Computed values

With optB88-vdW, we obtain for Ruddlesden-Popper K₃Zn₂F₇ (+2.4% biaxial strain in the (100) plane) a calculated bandgap energy of 4.33 eV. With r2SCAN, we obtain for cubic Ba₂InPO₆ in Fm3̄m (on the lattice of Ba2InSbO6) a calculated bandgap energy of 0.00 eV.